Simulation summary

[HISS] interstitial H in amorphous InGaZnO4 (cooling rate of 270 × 10¹² K/s), N = 168 atoms, sample 5, E_F − E_CBM = 0, with respect to ½H2 (remark: a learned potential made the glass; not checked against measurements): formation energy of the energetically most favourable site, charge +1 = -0.83 eV
[HISS] H_i defect in amorphous Sn-Zn oxide, cation ratio Sn:Zn = 1:2, N = 154 atoms, sample 1, E_F − E_CBM = 0, with respect to ½H2 (remark: a learned potential made the glass; not checked against measurements): formation energy of the energetically most favourable site, charge +1 = -0.94 eV, E_form at the most stable site (q = -1, hydride only for q = -1) = 0.14 eV
[HSE06 (relaxed in HSE06)] interstitial H in amorphous In-Ge oxide (In:Ge = 5:1), mean over samples, Fermi level at the conduction band minimum, against ½H2 (remark: a learned potential made the glass; not checked against measurements): formation energy of the energetically most favourable site, charge +1 = -1.38 eV, E_form at the most stable site (q = -1, hydride only for q = -1) = 1.00 eV
[HSE06 (relaxed in HSE06)] hydrogen interstitial (H_i) in a-In-Sn-Zn-O with In:Sn:Zn = 4:1:1, N = 150 atoms, sample 1, E_F − E_CBM = 0, with respect to ½H2 (remark: a learned potential made the glass; not checked against measurements): formation energy of the energetically most favourable site, charge +1 = -1.40 eV, E_form at the most stable site (q = -1, hydride only for q = -1) = 0.94 eV
[DD-PBE0] H_i defect in amorphous In-Sn oxide, cation ratio In:Sn = 5:1, N = 155 atoms, sample 2, E_F − E_CBM = 0, with respect to ½H2 (remark: a learned potential made the glass; not checked against measurements; includes a lasting rearrangement of the glass): E_form at the most stable site (OH beside 2 trapped e⁻, q = -1) = -0.03 eV
[HISS] hydrogen interstitial (H_i) in a-In-Hf-Zn-O with In:Hf:Zn = 3:1:2, N = 145 atoms, sample 3, E_F − E_CBM = 0, with respect to ½H2 (remark: a learned potential made the glass; not checked against measurements): formation energy of the energetically most favourable site, charge +1 = -0.65 eV, E_form at the most stable site (q = -1, hydride only for q = -1) = 0.02 eV
[DFT-r2SCAN] H_i defect in amorphous In-Ga oxide, cation ratio In:Ga = 1:2, N = 180 atoms, sample 7, E_F − E_CBM = 0, with respect to ½H2 (remark: a learned potential made the glass; not checked against measurements): formation energy of the energetically most favourable site, charge +1 = -1.13 eV
[DD-PBE0] H_i defect in amorphous In-W oxide, cation ratio In:W = 5:1, N = 165 atoms, sample 2, E_F − E_CBM = 0, with respect to ½H2 (remark: a learned potential made the glass; not checked against measurements): formation energy of the energetically most favourable site, charge +1 = -0.72 eV, E_form at the most stable site (q = -1, hydride only for q = -1) = 0.03 eV